[r²SCAN+rVV10] monoclinic La2Si2O7(001)/orthorhombic AlO2H(100): work of separation = 0.690 J/m², shortest distance across = 1.91 Å, interface dipole = 1.58 eV
[r²SCAN+rVV10 with HSE06 band edges] orthorhombic BaTiO3(010) on top of cubic SiGe(110): valence offset (film less substrate) = -3.33 eV, conduction offset (film less substrate) = -0.828 eV
[a dielectric-dependent hybrid + spin-orbit coupling] junction between β-(Al0.125Ga0.875)2O3 and β-(Al0.75Ga0.25)2O3, pseudomorphic on β-Al0.75Ga1.25O3(−201) (remark: this method failed a lab check: barrier for holes): hole barrier from the first layer into the second = 0.368 eV
[r²SCAN+rVV10] tetragonal SnO2(101)/orthorhombic FeSe2(001): work of separation = 1.29 J/m², shortest distance across = 1.82 Å, interface dipole = 1.37 eV
[r²SCAN+rVV10] cubic LiF(100)/cubic YNiBi(100): work of separation = 0.456 J/m², shortest distance across = 2.03 Å, interface dipole = -1.26 eV
[r²SCAN+rVV10] cubic ZrC(100)/cubic CdO(100): shortest distance across = 2.27 Å, interface dipole = 0.0775 eV
[r²SCAN+rVV10] cubic Cu(110)/hexagonal NbB2(10-11): work of separation = 2.83 J/m², shortest distance across = 1.96 Å, contact potential = 0.149 eV
[r²SCAN+rVV10 with HSE06 band edges] orthorhombic YScO3(100) on top of cubic ZnS(100), fit 2: valence offset (film less substrate) = -1.80 eV, conduction offset (film less substrate) = 1.10 eV
[r²SCAN+rVV10 with HSE06 band edges] cubic Ag(111)/monoclinic La2Si2O7(001) Schottky contact (remark: this method failed a lab check: a barrier's change between two metals on one substrate): electron barrier = 3.09 eV, hole barrier = 3.86 eV
[r²SCAN+rVV10 with HSE06 band edges] tetragonal HgCdTe2(100) [zincblende (110)] on top of cubic IrP3(110): valence offset (film less substrate) = -0.995 eV, conduction offset (film less substrate) = -1.26 eV
[r²SCAN+rVV10 with HSE06 band edges] tetragonal In(101)/tetragonal HfSiO4(100) Schottky contact (remark: this method failed a lab check: a barrier's change between two metals on one substrate): electron barrier = 2.28 eV, hole barrier = 5.01 eV
[r²SCAN+rVV10 with HSE06 band edges] cubic NiSi2(110)/rhombohedral B6P(01-12) Schottky contact (remark: this method failed a lab check: a barrier's change between two metals on one substrate): electron barrier = 1.29 eV, hole barrier = 1.91 eV
[r²SCAN+rVV10] cubic CsBr(110)/cubic Cu2O(110): shortest distance across = 2.29 Å
[r²SCAN+rVV10] Pna21 MgSiN2(010) on F-43m BN(100), fit 2: work of separation = 4.70 J/m², shortest distance across = 1.42 Å, interface dipole = -0.689 eV
[a learned potential, on a structure that it relaxed and DFT didn't] N2SrTa [R-3m, #166], partner: Mg(0001): work of adhesion to Mg(0001) by a learned potential, on a structure that it relaxed and DFT didn't = 0.91 J/m², wetting ratio with Mg(0001) by a learned potential, on a structure that it relaxed and DFT didn't = 0.70, energy of the interface with Mg(0001) by a learned potential, on a structure that it relaxed and DFT didn't = 0.70 J/m²
[DFT (r2SCAN)] Ta3Zn [Fm-3m, #225]: volume = 17.1 Å³/atom